When the gas-phase oxidative addition MoCp2 + Si2H6 → Mo(SiH3)2Cp2 is calculated with ωB97X-D3(BJ), the Si-Si distance (broken bond, in the product) is 3.12 Å, the Si-Si Mayer bond order (broken bond, in the product) is 0.05, the Mo-Si distance (new bond in the product) is 2.49 Å and the Hirshfeld charge on the Mo in the product is 0.30 e.
We ran B3LYP-D4/C-PCM on the first transition state in the aqueous cleavage of the Si-Si bond of SiH(OH)-Si on an edge of a ten-atom cage cut from silicon and capped with H, as on a (100) face (a cluster model of silicon) by HF (3 further explicit waters, etchant at 1 mol/L, associative path; at this point: Si-F forms and 2 H transfers) and found that its Si-Si distance (bond to the leaving group) is 2.366 Å, its magnitude of the imaginary frequency is 356 cm-1, its Si-F distance (forming bond) is 1.910 Å and its angle between the forming bond and the bond to the leaving group is 87 degrees.
We ran B3LYP-D4/C-PCM on the second intermediate in the aqueous cleavage of the Si-Si bond of SiH(SiH3)2-SiH3 (a cluster model of silicon) by NH2O⁻ (3 further explicit waters, etchant at 1 mol/L, associative path; at this point: with the bond broken and a new group on the center) and found that its Si-Si distance (bond to the leaving group) is 3.589 Å, its Si-O distance (new bond) is 1.709 Å and its angle between the new bond and the bond to the leaving group is 163 degrees.
When the first transition state in the aqueous cleavage of the Si-Si bond of Si(SiH3)2(OH)-SiH3 (a cluster model of silicon) by HF2⁻ (2 further explicit waters, etchant at 1 mol/L, associative path; at this point: Si-F forms and 2 H transfers) is calculated with B3LYP-D4/C-PCM, the Si-Si distance (bond to the leaving group) is 2.358 Å, the magnitude of the imaginary frequency is 320 cm-1, the Si-F distance (forming bond) is 2.686 Å and the angle between the forming bond and the bond to the leaving group is 81 degrees.
When the first transition state in the aqueous oxidation of the Si-Si bond of Si(OH)3-SiH3 (a cluster model of silicon) by H2O2 (2 further explicit waters, etchant at 1 mol/L, multistep oxidation; at this point: Si-O forms and 2 H transfers) is calculated with B3LYP-D4/C-PCM, the Si-Si distance (bond to the leaving group) is 2.371 Å, the magnitude of the imaginary frequency is 555 cm-1, the Si-O distance (forming bond) is 1.863 Å and the angle between the forming bond and the bond to the leaving group is 84 degrees.
When the transition state in the aqueous cleavage of the Si-Si bond of Si(OH)3-SiH3 (a cluster model of silicon) by HCl (3 further explicit waters, etchant at 1 mol/L, its parts already together, direct path with no adduct; at this point: Si-Cl forms, Si-Si breaks and 2 H transfers) is calculated with B3LYP-D4/C-PCM, the Si-Si distance (bond to the leaving group) is 3.241 Å, the magnitude of the imaginary frequency is 128 cm-1, the Si-Cl distance (forming bond) is 2.101 Å and the angle between the forming bond and the bond to the leaving group is 179 degrees.
We ran B3LYP-D4/C-PCM on the second transition state in the aqueous cleavage of the Si-Si bond of Si(OH)F2-SiH3 (a cluster model of silicon) by water (3 further explicit waters, in pure water, associative path; at this point: Si-Si breaks and 3 H transfers) and found that its Si-Si distance (bond to the leaving group) is 3.273 Å and its magnitude of the imaginary frequency is 166 cm-1.
When the second transition state in the aqueous oxidation of the Si-Si bond of SiH(OSiH3)(SiH3)-SiH3 (a cluster model of silicon's native oxide) by H2O2 (3 further explicit waters, etchant at 1 mol/L, multistep oxidation; at this point: Si-O forms, Si-Si breaks, O-O breaks and 2 H transfers) is calculated with B3LYP-D4/C-PCM, the Si-Si distance (bond to the leaving group) is 2.451 Å and the magnitude of the imaginary frequency is 474 cm-1.
We ran B3LYP-D4/C-PCM on the transition state in the aqueous oxidation of the Si-Si bond of Si(SiH3)(OH)2-SiH3 (a cluster model of silicon) by H2SO5 (3 further explicit waters, etchant at 1 mol/L, its parts already together, one-step oxidation; at this point: 2 Si-O bonds form, Si-Si breaks, O-O breaks and H transfer) and found that its Si-Si distance (bond to the leaving group) is 2.467 Å, its magnitude of the imaginary frequency is 582 cm-1, its Si-O distance (forming bond) is 2.702 Å and its angle between the forming bond and the bond to the leaving group is 49 degrees.
We ran B3LYP-D4/C-PCM on the second transition state in the aqueous oxidation of the Si-Si bond of SiH(OSiH3)(SiH3)-SiH3 (a cluster model of silicon's native oxide) by HO2⁻ (3 further explicit waters, etchant at 1 mol/L, multistep oxidation; at this point: Si-O forms, Si-Si breaks, O-O breaks and H transfer) and found that its Si-Si distance (bond to the leaving group) is 2.482 Å and its magnitude of the imaginary frequency is 301 cm-1.
We ran B3LYP-D4/C-PCM on the intermediate in the aqueous oxidation of the Si-Si bond of SiF-Si at a corner of a ten-atom cage cut from silicon and capped with H, as on a (111) face (a cluster model of silicon) by peracetic acid (3 further explicit waters, etchant at 1 mol/L, multistep oxidation; at this point: adduct) and found that its Si-Si distance (bond to the leaving group) is 2.435 Å, its Si-O distance (new bond) is 2.041 Å and its angle between the new bond and the bond to the leaving group is 168 degrees.
We ran B3LYP-D4/C-PCM on the second transition state in the aqueous oxidation of the Si-Si bond of Si(AsH2)(SiH3)(OH)-SiH3 (a cluster model of silicon with arsenic) by HO2⁻ (3 further explicit waters, etchant at 1 mol/L, multistep oxidation; at this point: Si-O forms, Si-Si breaks, O-O breaks and H transfer) and found that its Si-Si distance (bond to the leaving group) is 2.476 Å and its magnitude of the imaginary frequency is 338 cm-1.